We ran DFT (r2SCAN) on Ba2Pd6AuBi [R-3] and found that its 6s orbital population per Bi atom (occupied states) is 1.7, its centroid of the occupied Bi 6s PDOS (EF = 0) is -11.73 eV, its 6p orbital population per Bi atom (occupied states) is 3.4 and its centroid of the occupied Bi 6p PDOS (EF = 0) is -3.51 eV.